| Compound | Symmetry | Theory | Result |
|---|---|---|---|
| CsHf₂P₃O₁₂ | R-3c, no. 167 | r²SCAN | Cs 5p electron count per atom (filled states) 6.0; normalized first moment of the occupied Cs 5p projected density of states about the VBM -5.43 eV; Hf 5d electron count per atom (filled states) 1.7; normalized first moment of the occupied Hf 5d projected density of states about the VBM -3.87 eV; P 3p electron count per atom (filled states) 1.0; normalized first moment of the occupied P 3p projected density of states about the VBM -4.99 eV |
| Ba3YbRuIrO9 | P63mc | r²SCAN | Ba 5p electron count per atom (filled states) 5.9; normalized first moment of the occupied Ba 5p projected density of states about the VBM -12.18 eV; Yb 5d electron count per atom (filled states) 1.3; normalized first moment of the occupied Yb 5d projected density of states about the VBM -3.75 eV; Yb 4f electron count per atom (filled states) 13.1; normalized first moment of the occupied Yb 4f projected density of states about the VBM -1.83 eV |
| PuPaLi₂Se₄ | P2/m, no. 10 | r²SCAN | Se 4p electron count per atom (filled states) 4.6; occupied Se 4p band center relative to the Fermi level -3.65 eV |
| GaPt₂Y₂ | Immm, no. 71 | r²SCAN | interband contribution to ε_2 at 0.5 eV 51; interband contribution to ε_2 at 0.75 eV 30; interband contribution to ε_2 at 1 eV 28; interband contribution to ε_2 at 1.25 eV 22; interband contribution to ε_2 at 1.5 eV 19; interband contribution to ε_2 at 2 eV 13 |